- bare Cu(111) surface, I atom (bonded to 3 Cu of the surface; one of 3 alike) of reacted SiI4 (split into ISi (on Cu) and 3 × I (on Cu)), surface concentration Γ = 1.14 nm⁻²: r²SCAN+rVV10 (remark: other products may be lower) smallest r(I–Cu) to a substrate atom 2.66 Å, longest I–Cu bond length to the surface 2.67 Å, perpendicular height above the outermost heavy atom of the adsorbate-free substrate 2.3 Å